Calculated properties

Crystal & Space group & Method & Theoretical band-gap energy [eV] \\
\hline
Y2ScTe3 & Immm & r²SCAN+rVV10 & 0.00 \\